DFT results

1. vacancy-mediated diffusion of substitutional Ru paired with a vacancy on the Al sublattice along the Σ3 (112)[1-10] symmetric tilt boundary of CsCl-type RhAl: r2SCAN (remark: not checked against measurements; the defect's lowest form includes an antisite, and might come apart; not relaxed in its magnetic state) E_segr vs the same defect in bulk RhAl (<0 = bound) -0.97 eV